DFT results

short-circuited TaN(111)/HfO2(001)/TaN(111) capacitor with a polar Pca2_1 film and Ta-terminated electrodes, 8 cation planes thick, rock-salt TaN strained to fit the film, abrupt single-domain model, polarization counted from cubic fluorite, at the interface that the polarization points away from
functional: r2SCAN+rVV10
remark: not checked against measurements; an electrode reconstructed
areal density of contacts from the film's O to the electrode's Ta: 22.9 per nm²
shortest length of contacts from the film's O to the electrode's Ta: 2.11 Å
mean length of contacts from the film's O to the electrode's Ta: 2.20 Å
areal density of contacts from the film's Hf to the electrode's N: 2.5 per nm²
shortest length of contacts from the film's Hf to the electrode's N: 2.11 Å
mean length of contacts from the film's Hf to the electrode's N: 2.28 Å

short-circuited TaN(111)/Hf0.5Zr0.5O2(001)/TaN(111) capacitor with a polar Pca2_1 film and Ta-terminated electrodes, 8 cation planes thick, ordered alloy, rock-salt TaN strained to fit the film, abrupt single-domain model, polarization counted from cubic fluorite, at the interface that the polarization points toward
functional: r2SCAN+rVV10
remark: not checked against measurements; an electrode reconstructed
areal density of contacts from the film's O to the electrode's Ta: 10.1 per nm²
shortest length of contacts from the film's O to the electrode's Ta: 2.01 Å
mean length of contacts from the film's O to the electrode's Ta: 2.14 Å
areal density of contacts from the film's Zr to the electrode's Ta: 15.1 per nm²
shortest length of contacts from the film's Zr to the electrode's Ta: 2.89 Å
mean length of contacts from the film's Zr to the electrode's Ta: 3.31 Å

ferroelectric orthorhombic (Pca2_1) Hf0.5Zr0.5O2(001) sandwiched between short-circuited Ta(001) electrodes, 8 cation planes thick, ordered alloy, bcc Ta strained to fit the film, abrupt single-domain model, polarization counted from cubic fluorite, at the interface that the polarization points away from
functional: r2SCAN+rVV10
remark: not checked against measurements
areal density of contacts from the film's O to the electrode's Ta: 15.1 per nm²
shortest length of contacts from the film's O to the electrode's Ta: 2.06 Å
mean length of contacts from the film's O to the electrode's Ta: 2.15 Å
areal density of contacts from the film's Zr to the electrode's Ta: 11.4 per nm²
shortest length of contacts from the film's Zr to the electrode's Ta: 2.88 Å
mean length of contacts from the film's Zr to the electrode's Ta: 3.49 Å